First-principles data

BEEF-vdW on rescaled rev-vdW-DF2 geometries run on migration of the H atom deeper into Nb at its (110) surface, H coverage 1.6 atoms/nm², from the most stable surface site to the most stable subsurface site up to 2.15 Å deep finished: effective barrier for the overall process, ZPE not included = 0.94 eV
PBE0-D3(BJ) on r2SCAN+rVV10 geometries run on hydrogenated amorphous silicon carbide (SiC:H) with 42% H (modelled as Si40C44H60), reaction Si-CH3 + NH3 → Si-NH2 + CH4 of one molecule with one Si-CH3 bond, at one 1.87 Å bond picked for a low transition state, with the attacked Si bonded to 1 H and 3 C, and the leaving C to 3 H and 1 Si at angles of 107°, 112° and 114° to the bond (remark: the glass is a bond-switching model) finished: computed Eg(Γ) before the molecule arrives = 4.32 eV, computed Eg(Γ) of the cell in the reactant complex = 4.31 eV, computed electronic gap of the cell at k = 0 in the transition state (TS) = 4.30 eV, computed Γ–Γ gap of the periodic cell in the product configuration = 4.32 eV
optB88-vdW//rev-vdW-DF2 run on the reaction Al(CH3)F2* → AlF2* + CH3* on Al-terminated Al3Ta(110) (remark: this method puts whole depositions too far uphill) finished: ΔEr (each adsorbed species calculated separately) = 0.87 eV
ωB97X-D3(BJ) run on gaseous BMe2(OiPr)⁺, doublet, cation of: isopropoxydimethylborane finished: E_ZPE = 4.742 eV
ωB97X-D3(BJ) run on gaseous AuCl(CNMe)⁻, doublet, anion of: chloro(methyl isocyanide)gold finished: Au–Cl distance = 2.338 Å, Au–C interatomic distance (central atom to ligand) = 1.984 Å, θ(C–Au–Cl) = 177 °
HSE run on threefold-coordinated Ge atom with one dangling bond and three Ge neighbours, near the interface between GeO2 and Ge(001) (model no. 2), 0.0 Å on the Ge side of interface 2, EF − E_VBM(Ge) = 0, against free H2 molecules (remark: one site in one model; not checked against measurements) finished: E_f from the H-passivated site, q = +1 = 1.12 eV, E_f from the H-passivated site, q = 0 = 0.75 eV, E_f from the H-passivated site, q = -1 = 0.77 eV
RPBE run on Pt vacancy on Al-terminated fluorite PtAl2(111), ideal surface with the energetically preferred termination (remark: the same calculation in r2SCAN missed its lab check on pure metals' adatoms) finished: activation energy for migration = 1.96 eV, Arrhenius activation energy for diffusion (formation + migration), stoichiometric material at 300 °C = 3.42 eV
r²SCAN run on P63mc phase of ZnO incorporating 1.2×10²¹ F atoms per cm³ in place of 2.78% of its O atoms, non-SOC calculation, ordered array of neutral impurities, host at its undoped r2SCAN lattice constants (remark: the same calculation in HSE06 missed its lab check) finished: EF − EV = 2.376 eV, upward shift of the absorption onset energy = 1.281 eV, optical m* for n-type carriers = 0.474 m_0, unscreened plasma energy ħω_p = 1.85 eV
r2SCAN+rVV10 run on bare W(110), reaction Hf(NMe2)4 → C8H23HfN4* + H* (by C-H scission; Hf(NMe2)4 = tetrakis(dimethylamido)hafnium) at a full inhibitor layer of benzaldehyde (bound by benzaldehyde → C7H5O* + ½ H2; 2.0 per nm²), less one molecule per cell,, 1.48 nm² cell finished: transition-state C–H distance (reacting atoms) = 1.51 Å, transition-state H–W distance (reacting atoms) = 1.81 Å, transition-state C–W distance (reacting atoms) = 2.46 Å
PBEsol + Landauer transport run on asymmetric 29° grain boundary (3 -1 0)/(-1 1 0) in δ-Ni2Si (remark: the same calculation in r2SCAN missed its lab check on pure metals' clean boundaries; may depend on the cell's size; a form of nearly equal energy has another resistance; may not be converged) finished: ASR (area-specific resistance) = 2.24 fΩ m², R̄ (incident from (3 -1 0) grain) = 59.3 %, R̄ (incident from (-1 1 0) grain) = 61.0 %, area-normalized Landauer conductance = 0.2687 ×10¹⁵ S/m²
HSE06 on r2SCAN geometries run on a-InGaZnO4 model prepared by cooling at 270 K/ps, O atom (bonded to 2 Ga and 1 Zn at 1.85 to 1.95 Å), undefected host, quenched structure no. 1 (remark: such values missed their lab check; a learned potential made the glass) finished: nuclear quadrupole coupling constant C_Q of ¹⁷O = 6.00 MHz
rev-vdW-DF2 run on NO adsorbed on the (110) facet of Mo5Si3 with Si as the terminating layer (remark: this method missed its lab check) finished: energy of adsorption (negative = exothermic) = -2.83 eV, formation energy relative to NH3(g), H2O(g) and H2(g) = 1.38 eV